Calculated properties

[r²SCAN] orthorhombic ZrMnGe (Pnma, orthorhombic), (010)-oriented surface, 5.6 Å slab (remark: doubtful: it includes the strain energy of another functional's geometry): E_surf = 1.93 J m⁻²
[rev-vdW-DF2] orthorhombic Mo₅RuIrAl (Pmm2, orthorhombic), neutral ruthenium-on-iridium antisite defect, 32-atom supercell: density of states N(E) averaged over approximately EF ± 0.4 eV = 0.657 states/eV per atom
[GGA-PBEsol] trigonal RuTlTeO₆ (P312, trigonal), neutral interstitial oxygen, 27-atom supercell: largest host-atom relaxation distance = 0.887 Å
[r2SCAN+D3(BJ)] tetragonal HgAt₂ (P4₂/nmc, tetragonal), copper substitutional on mercury, 1 of 8 replaced: cell parameter a = 4.460 Å, unit cell dimension c = 12.80 Å, average distance from the impurity site to the 4 nearest atoms = 2.671 Å, change in average atomic volume = -3.047 %
[SevenNet-0 (machine-learned potential)] trigonal Mg₂Zn₆S₅Se₃ (P3m1, trigonal), aluminum substitutional on zinc (site 3 of 6), 1 of 18 replaced: substitution energy = -0.35 eV
[HISS] tetragonal LaRuFeP₂ (I-4m2, tetragonal), (100)-oriented surface, 7.8 Å slab (remark: doubtful: it includes the strain energy of another functional's geometry): E_surf = 1.84 J m⁻²
[HSE] orthorhombic Ga₆PAs₄Sb (Pmm2, orthorhombic), neutral antimony-on-gallium antisite defect (site 3 of 6), 24-atom cell, chemical potentials of the pure elements (remark: doubtful: it includes the strain energy of another functional's geometry): E_form = 2.85 eV
[DFT-LDA] Au2SnSb (R-3m), (11-20) surface, 6.1 Å film: workfunction = 4.65 eV
[r2SCAN+SOC] Ru, substitutional vanadium, 1 of 36 replaced (remark: doubtful: it includes the strain energy of another functional's geometry): substitution energy = -0.65 eV
[r2SCAN+SOC] tetragonal LaRu₂In₂B (P4/mmm, tetragonal), gallium substitutional on boron, 1 of 4 replaced: substitution energy = -0.12 eV
[SevenNet-0 (machine-learned potential)] Sr4Ca2SSe3Te2 (C2/m): G_VRH = 20.48 GPa, Hill Young's modulus EH = 52.33 GPa, Γ-point frequency of the computational cell's topmost phonon branch = 213.4 cm-1, ΔH_mix relative to Ca₆SSe₃Te₂ (C2/m) and Sr₆SSe₃Te₂ (C2/m) = 21.85 meV per atom, νH = 0.278, longitudinal sound velocity vl (polycrystalline) = 3.993 km s⁻¹
[r2SCAN+rVV10] tetragonal TiRh₂Al (I4/mmm, tetragonal), (100)-oriented surface, 6.2 Å slab: density of states N(E) averaged over approximately EF ± 0.2 eV = 0.888 states/eV per atom
[r²SCAN] Mg2GeSiO6 (Cc): average distance from Mg to its 6 nearest neighbors = 2.101 Å
[PET-OMat-S (machine-learned potential)] rhombohedral Au₂InSn (R3m, rhombohedral), (11-20)-oriented surface, 7.9 Å slab: E_surf = 0.47 J m⁻²
[GGA-PBEsol] tetragonal BaLa₂Zn₃ (P4/mmm, tetragonal): density of states N(E) averaged over approximately EF ± 0.2 eV = 0.863 states/eV per atom, G_VRH = 23.70 GPa, Hill Young's modulus EH = 59.58 GPa, C11 = 61.62 GPa, C12 = 30.18 GPa, C13 = 30.22 GPa
[HSE] trigonal Au₃Bi₅Sb (P31m, trigonal), (10-10)-oriented surface, 5.9 Å slab: density of states N(E) averaged over approximately EF ± 0.2 eV = 0.377 states/eV per atom
[DFT-LDA] NaBH3 (P-1): average electron effective mass = 0.68 m0
[HSE] triclinic Ba₂Sb₃AsP₂ (P1, triclinic): ΔH_mix relative to BaAs₂P (C2/m) and BaSb₂P (C2/m) = 9.994 meV per atom
[HSE06+D3(BJ)] Nb3VTe8 (R-3m) (remark: not the ground state; doubtful: it includes the strain energy of another functional's geometry): heat of formation = -0.45 eV atom⁻¹
[Stillinger-Weber (force field)] rhombohedral Hg₂Zn₃Te₅ (R3m, rhombohedral), (11-20)-oriented surface, 8.8 Å slab: E_surf = 0.57 J m⁻²
[GGA-PBEsol] Sc9Al3O2 (P-3m1), Zn substituting for Al (site 1 of 2), 1 in 6: substitution energy = 0.37 eV
[r²SCAN] triclinic Ac₂MnO₂Se₂ (P-1, triclinic), neutral vacant selenium site, 28-atom supercell: total magnetic moment per cell = 0.000 μB, largest on-site spin moment = 4.156 μB
[r²SCAN] BeCN₂, (100) thin film, thickness ≈ 9 Å, indices referred to the ordered cell, Ge substituted for the outermost C: calculated Eg = 0.78 eV
[HSE] BaSrTe2 (R3m), (11-20) surface, 7.0 Å film: calculated direct band gap = 2.417 eV